First-principles data

Crystal  Space group  System  Functional  Calculated bandgap energy [eV]
Ti5Sn  -  (100)-oriented slab, about 8 Å thick, with Nb for the outermost Ti  HISS  0.00
La5NO2S4  No. 12  -  PBEsol  1.34
Cs2Ga3  No. 139  (101) slab, 5.8 Å film  HSE06  0.49
WPd4  No. 87  (001) slab, 3.8 Å film  WC  0.00